{"compound": "In2O3 in the amorphous phase", "system": "O atom (neighbours In at 2.09 Å (which has 6 O), In at 2.09 Å (5 O), In at 2.23 Å (5 O); 3.59 Å from the defect) at an O vacancy (charge +2; the missing O was bonded to 3 In; nearest metals In at 2.5 Å, In at 2.9 Å, In at 3.2 Å, In at 3.6 Å and In at 3.8 Å), broadened by 1 eV, energy scale aligned to the experimental peak of ZnO", "method": "LAK with a full core hole on r²SCAN geometries", "remark": "not checked against measurements; a learned potential made the glass; includes a lasting rearrangement of the glass", "O K-edge XAS peak cross-section (1st of 4 peaks) [Mb]": 1.07, "absolute height of the 2nd of 4 peaks in the oxygen K-edge absorption spectrum [Mb]": 0.60, "O K-edge absorption cross section at the 3rd of 4 peaks [Mb]": 0.60, "σ_abs at the 4th of 4 O K-edge maxima [Mb]": 0.36}
{"compound": "amorphous InGaZnO4", "system": "O atom (neighbours Zn at 2.06 Å (which has 4 O), In at 2.11 Å (5 O), In at 2.15 Å (5 O), In at 2.24 Å (6 O); 2.32 Å from the defect) at an O vacancy (charge +2; the missing O was bonded to 2 In, 1 Ga and 1 Zn; nearest metals In at 2.3 Å, In at 2.3 Å, Zn at 2.5 Å, Ga at 2.9 Å and Ga at 3.2 Å), 1 eV broadening, energy scale calibrated to ZnO's measured peak", "method": "r²SCAN with a full core hole", "remark": "not checked against measurements; a learned potential made the glass", "O K-edge XAS peak cross-section (1st of 2 peaks) [Mb]": 1.23, "absolute height of the 2nd of 2 peaks in the oxygen K-edge absorption spectrum [Mb]": 0.68}
{"compound": "amorphous In-Ga-Zn oxide (In:Ga:Zn = 4:1:1)", "system": "O atom (of a hydroxyl; neighbours In at 2.22 Å (which has 6 O), In at 2.28 Å (5 O), In at 2.30 Å (5 O); H at 1.007 Å; 1.01 Å from the defect) at interstitial H (charge +1; as a hydroxyl; nearest metals In at 2.7 Å, Ga at 2.7 Å, In at 2.7 Å, In at 2.8 Å and In at 2.9 Å), 1 eV broadening, energy scale calibrated to ZnO's measured peak", "method": "r²SCAN with half a core hole", "remark": "not checked against measurements; a learned potential made the glass", "O K-edge XAS peak cross-section (1st of 2 peaks) [Mb]": 0.89, "absolute height of the 2nd of 2 peaks in the oxygen K-edge absorption spectrum [Mb]": 1.42}
{"compound": "In-Ga-Zn oxide (amorphous, 1:1:2 metal atomic ratio)", "system": "O atom (neighbours Ga at 1.80 Å (which has 4 O), Ga at 1.84 Å (4 O), Zn at 2.07 Å (4 O)), defect-free, melt-quenched sample 2, broadened by 1 eV, energy scale aligned to the experimental peak of ZnO", "method": "LAK with a full core hole on r²SCAN geometries", "remark": "not checked against measurements; a learned potential made the glass", "O K-edge XAS peak cross-section (1st of 2 peaks) [Mb]": 1.20, "absolute height of the 2nd of 2 peaks in the oxygen K-edge absorption spectrum [Mb]": 0.65}
{"compound": "In-Ga-Zn oxide (amorphous, 1:1:4 metal atomic ratio)", "system": "O atom (neighbours Zn at 1.92 Å (which has 4 O), Zn at 1.97 Å (4 O), Zn at 1.98 Å (4 O), Zn at 1.99 Å (4 O)), defect-free, melt-quenched sample 2, broadened by 1 eV, energy scale aligned to the experimental peak of ZnO", "method": "r²SCAN with a full core hole", "remark": "not checked against measurements; a learned potential made the glass", "O K-edge XAS peak cross-section (1st of 3 peaks) [Mb]": 1.19, "absolute height of the 2nd of 3 peaks in the oxygen K-edge absorption spectrum [Mb]": 0.73, "O K-edge absorption cross section at the 3rd of 3 peaks [Mb]": 0.49}
{"compound": "amorphous In-Ga-Zn oxide (In:Ga:Zn = 4:2:3)", "system": "O atom (neighbours Ga at 1.94 Å (which has 5 O), Zn at 1.96 Å (4 O), In at 2.21 Å (6 O), In at 2.25 Å (5 O); 2.45 Å from the defect) at an O vacancy (charge 0; the missing O was bonded to 3 In and 1 Zn; nearest metals In at 1.9 Å, In at 2.2 Å, Zn at 2.3 Å, In at 2.3 Å and Zn at 3.2 Å), 1 eV broadening, energy scale calibrated to ZnO's measured peak", "method": "r²SCAN with a full core hole", "remark": "not checked against measurements; a learned potential made the glass; it may ionize in a larger cell", "O K-edge XAS peak cross-section (1st of 4 peaks) [Mb]": 1.20, "absolute height of the 2nd of 4 peaks in the oxygen K-edge absorption spectrum [Mb]": 0.65, "O K-edge absorption cross section at the 3rd of 4 peaks [Mb]": 0.53, "σ_abs at the 4th of 4 O K-edge maxima [Mb]": 0.49}
{"compound": "In-Ga-Zn oxide (amorphous, 2:1:1 metal atomic ratio)", "system": "O atom (neighbours Ga at 2.01 Å (which has 5 O), In at 2.07 Å (5 O), In at 2.08 Å (6 O), Zn at 2.18 Å (5 O)), quenched structure 2 without defects, reorganized into a lower-energy form, spectrum broadened by 1 eV, energy scale aligned using the measured ZnO peak", "method": "r²SCAN with half a core hole", "remark": "not checked against measurements; a learned potential made the glass", "O K-edge XAS peak cross-section (1st of 3 peaks) [Mb]": 1.17, "absolute height of the 2nd of 3 peaks in the oxygen K-edge absorption spectrum [Mb]": 0.90, "O K-edge absorption cross section at the 3rd of 3 peaks [Mb]": 0.82}
{"compound": "In-Ga-Zn oxide (amorphous, 1:2:1 metal atomic ratio)", "system": "O atom (neighbours Ga at 1.84 Å (which has 5 O), Ga at 1.85 Å (4 O), Zn at 2.16 Å (5 O), Zn at 2.44 Å (5 O)), defect-free, melt-quenched sample 1, broadened by 1 eV, energy scale aligned to the experimental peak of ZnO", "method": "r²SCAN with a full core hole", "remark": "not checked against measurements; a learned potential made the glass", "σ_abs at the only O K-edge peak [Mb]": 1.25}
{"compound": "In-Ga-O in the amorphous phase (In:Ga at. ratio 1:1)", "system": "O atom (of a hydroxyl; neighbours Ga at 1.95 Å (which has 5 O), In at 2.09 Å (6 O), In at 2.49 Å (6 O); H at 0.971 Å; 0.97 Å from the defect) at interstitial H (charge +1; as a hydroxyl; nearest metals Ga at 2.5 Å, Ga at 2.6 Å, In at 2.7 Å, In at 3.0 Å and In at 3.0 Å), broadened by 1 eV, energy scale aligned to the experimental peak of ZnO", "method": "r²SCAN with half a core hole", "remark": "not checked against measurements; a learned potential made the glass", "O K-edge XAS peak cross-section (1st of 3 peaks) [Mb]": 1.37, "absolute height of the 2nd of 3 peaks in the oxygen K-edge absorption spectrum [Mb]": 0.90, "O K-edge absorption cross section at the 3rd of 3 peaks [Mb]": 0.90}
{"compound": "amorphous In-Ga oxide (In:Ga = 3:1)", "system": "O atom (neighbours In at 1.99 Å (which has 4 O), In at 2.05 Å (5 O), In at 2.13 Å (6 O); 2.01 Å from the defect) at an O vacancy (charge +2; the missing O was bonded to 3 In; nearest metals In at 2.2 Å, In at 2.3 Å, In at 2.3 Å, In at 3.6 Å and In at 3.6 Å), 1 eV broadening, energy scale calibrated to ZnO's measured peak", "method": "LAK with a full core hole on r²SCAN geometries", "remark": "not checked against measurements; a learned potential made the glass", "O K-edge XAS peak cross-section (1st of 4 peaks) [Mb]": 0.88, "absolute height of the 2nd of 4 peaks in the oxygen K-edge absorption spectrum [Mb]": 0.55, "O K-edge absorption cross section at the 3rd of 4 peaks [Mb]": 0.53, "σ_abs at the 4th of 4 O K-edge maxima [Mb]": 0.50}
{"compound": "amorphous In-Ga-Zn oxide (In:Ga:Zn = 1:3:6)", "system": "O atom (neighbours Ga at 1.85 Å (which has 4 O), Ga at 1.85 Å (4 O), Zn at 2.02 Å (3 O); 3.46 Å from the defect) at an O vacancy (charge 0; the missing O was bonded to 1 Ga and 2 Zn; nearest metals Ga at 1.5 Å, Zn at 1.6 Å, Zn at 2.6 Å, Ga at 2.9 Å and Zn at 3.7 Å), 1 eV broadening, energy scale calibrated to ZnO's measured peak", "method": "LAK with a full core hole on r²SCAN geometries", "remark": "not checked against measurements; a learned potential made the glass; includes a lasting rearrangement of the glass", "O K-edge XAS peak cross-section (1st of 3 peaks) [Mb]": 0.87, "absolute height of the 2nd of 3 peaks in the oxygen K-edge absorption spectrum [Mb]": 1.09, "O K-edge absorption cross section at the 3rd of 3 peaks [Mb]": 0.37}
{"compound": "amorphous In-Ga-Zn oxide (In:Ga:Zn = 2:1:2)", "system": "O atom (neighbours In at 2.03 Å (which has 4 O), In at 2.12 Å (5 O), In at 2.25 Å (5 O), In at 2.30 Å (6 O); 1.85 Å from the defect) at an O vacancy (charge +2; the missing O was bonded to 2 In and 1 Zn; nearest metals In at 2.3 Å, In at 2.4 Å, Zn at 2.8 Å, In at 2.8 Å and In at 3.1 Å), 1 eV broadening, energy scale calibrated to ZnO's measured peak", "method": "LAK with a full core hole on r²SCAN geometries", "remark": "not checked against measurements; a learned potential made the glass", "O K-edge XAS peak cross-section (1st of 3 peaks) [Mb]": 1.30, "absolute height of the 2nd of 3 peaks in the oxygen K-edge absorption spectrum [Mb]": 0.50, "O K-edge absorption cross section at the 3rd of 3 peaks [Mb]": 0.56}
{"compound": "In-Ga-Zn oxide (amorphous, 5:1:3 metal atomic ratio)", "system": "O atom (of a hydroxyl; neighbours Ga at 1.96 Å (which has 4 O), In at 2.27 Å (6 O), In at 2.30 Å (6 O); H at 1.001 Å; 1.0 Å from the defect) at interstitial H (charge +1; as a hydroxyl; nearest metals Zn at 2.4 Å, In at 2.6 Å, Ga at 2.6 Å, In at 2.8 Å and In at 3.1 Å), broadened by 1 eV, energy scale aligned to the experimental peak of ZnO", "method": "r²SCAN with a full core hole", "remark": "not checked against measurements; a learned potential made the glass", "O K-edge XAS peak cross-section (1st of 2 peaks) [Mb]": 1.05, "absolute height of the 2nd of 2 peaks in the oxygen K-edge absorption spectrum [Mb]": 1.39}
{"compound": "In-Zn-O in the amorphous phase (In:Zn at. ratio 1:3)", "system": "O atom (of a hydroxyl; neighbours Zn at 1.96 Å (which has 4 O), Zn at 2.10 Å (5 O), Zn at 2.13 Å (4 O); H at 0.981 Å; 0.98 Å from the defect) at interstitial H (charge +1; as a hydroxyl; nearest metals Zn at 2.5 Å, Zn at 2.5 Å, Zn at 2.6 Å, Zn at 2.6 Å and Zn at 2.6 Å), broadened by 1 eV, energy scale aligned to the experimental peak of ZnO", "method": "r²SCAN with a full core hole", "remark": "not checked against measurements; a learned potential made the glass; includes a lasting rearrangement of the glass", "O K-edge XAS peak cross-section (1st of 2 peaks) [Mb]": 1.21, "absolute height of the 2nd of 2 peaks in the oxygen K-edge absorption spectrum [Mb]": 0.49}
{"compound": "In-Zn-O in the amorphous phase (In:Zn at. ratio 1:1)", "system": "O atom (neighbours Zn at 2.00 Å (which has 4 O), Zn at 2.04 Å (4 O), In at 2.11 Å (5 O), In at 2.29 Å (5 O)), defect-free, melt-quenched sample 4, broadened by 1 eV, energy scale aligned to the experimental peak of ZnO", "method": "r²SCAN with a full core hole", "remark": "not checked against measurements; a learned potential made the glass", "O K-edge XAS peak cross-section (1st of 3 peaks) [Mb]": 1.00, "absolute height of the 2nd of 3 peaks in the oxygen K-edge absorption spectrum [Mb]": 0.67, "O K-edge absorption cross section at the 3rd of 3 peaks [Mb]": 0.57}
{"compound": "In-Ga-Zn oxide (amorphous, 3:1:2 metal atomic ratio)", "system": "mean spectrum of 8 random O atoms, defect-free, melt-quenched sample 3, broadened by 1 eV, energy scale aligned to the experimental peak of ZnO", "method": "r²SCAN with half a core hole", "remark": "not checked against measurements; a learned potential made the glass", "O K-edge XAS peak cross-section (1st of 2 peaks) [Mb]": 0.95, "absolute height of the 2nd of 2 peaks in the oxygen K-edge absorption spectrum [Mb]": 0.89}
{"compound": "In-Ga-Zn oxide (amorphous, 10:1:1 metal atomic ratio)", "system": "O atom (neighbours Zn at 1.98 Å (which has 5 O), In at 2.19 Å (5 O), In at 2.24 Å (6 O), In at 2.37 Å (6 O); 2.38 Å from the defect) at an O vacancy (charge +2; the missing O was bonded to 2 In and 1 Zn; nearest metals In at 2.1 Å, Zn at 2.2 Å, In at 2.6 Å, In at 3.3 Å and In at 3.4 Å), broadened by 1 eV, energy scale aligned to the experimental peak of ZnO", "method": "r²SCAN with half a core hole", "remark": "not checked against measurements; a learned potential made the glass", "O K-edge XAS peak cross-section (1st of 2 peaks) [Mb]": 0.93, "absolute height of the 2nd of 2 peaks in the oxygen K-edge absorption spectrum [Mb]": 1.02}
{"compound": "In-Ga-Zn oxide (amorphous, 5:1:6 metal atomic ratio)", "system": "O atom (neighbours Zn at 1.96 Å (which has 5 O), Zn at 2.05 Å (4 O), In at 2.16 Å (6 O), In at 2.24 Å (5 O)), defect-free, melt-quenched sample 1, broadened by 1 eV, energy scale aligned to the experimental peak of ZnO", "method": "LAK with a full core hole on r²SCAN geometries", "remark": "not checked against measurements; a learned potential made the glass", "O K-edge XAS peak cross-section (1st of 3 peaks) [Mb]": 0.90, "absolute height of the 2nd of 3 peaks in the oxygen K-edge absorption spectrum [Mb]": 0.90, "O K-edge absorption cross section at the 3rd of 3 peaks [Mb]": 0.39}
{"compound": "amorphous Ga2O3", "system": "O atom (neighbours Ga at 1.85 Å (which has 4 O), Ga at 1.85 Å (4 O), Ga at 1.93 Å (5 O)), defect-free, quenched sample 3, 1 eV broadening, energy scale calibrated to ZnO's measured peak", "method": "r²SCAN with a full core hole", "remark": "not checked against measurements; a learned potential made the glass", "O K-edge XAS peak cross-section (1st of 4 peaks) [Mb]": 1.31, "absolute height of the 2nd of 4 peaks in the oxygen K-edge absorption spectrum [Mb]": 0.97, "O K-edge absorption cross section at the 3rd of 4 peaks [Mb]": 1.01, "σ_abs at the 4th of 4 O K-edge maxima [Mb]": 0.48}
{"compound": "amorphous In-Ga-Zn oxide (In:Ga:Zn = 1:3:2)", "system": "O atom (neighbours Ga at 1.83 Å (which has 4 O), Zn at 1.92 Å (4 O), Zn at 1.92 Å (4 O); 3.5 Å from the defect) at an O vacancy (charge 0; the missing O was bonded to 2 In and 1 Ga; nearest metals Ga at 1.6 Å, In at 1.7 Å, In at 2.2 Å, Zn at 2.7 Å and Ga at 2.7 Å), 1 eV broadening, energy scale calibrated to ZnO's measured peak", "method": "r²SCAN with half a core hole", "remark": "not checked against measurements; a learned potential made the glass", "O K-edge XAS peak cross-section (1st of 3 peaks) [Mb]": 1.14, "absolute height of the 2nd of 3 peaks in the oxygen K-edge absorption spectrum [Mb]": 0.63, "O K-edge absorption cross section at the 3rd of 3 peaks [Mb]": 0.59}